Simulation summary

With r2SCAN, we obtain for Ag$_{2}$Al$_{2}$S$_{3}$Se [C2, no. 5] a V/N of 22.0 A^3/atom.
With PBEsol, we obtain for AlN$_{4}$Sc$_{2}$Y [Pmmm, no. 47] a V/N of 11.3 A^3/atom.